Computed values

Calculations on the band of the rock of CH3 bonded to Si (mixed with the symmetric Si-O stretch of O bonded to two Si; the highest in wavenumber of 3 such; 2 modes per cell) at the reacting site after the step O-H* + O-SiMe2(NMe2)* → (O)2SiMe2* + HNMe2 (earlier: SiMe2(NMe2)2 binds at O-H and loses NMe2 as HNMe2) on amorphous SiO2 with 4.1 OH per nm² (1.5 nm² cell) with rev-vdW-DF2 (remark: not checked against measurements; one small patch, and a learned potential made the glass; the product may have lower forms) yield an IR band intensity per simulation cell (electric field along the surface normal) of 24 km/mol.